Computed values

Compound, Symmetry, Theory, "Theoretical smallest direct band-gap energy Eg,dir [eV]"
tetragonal ThNBr, "P4/nmm, No. 129", HSE06 hybrid DFT, 3.86
RbTaB6O12, R-3c, HSE06 hybrid DFT, 6.57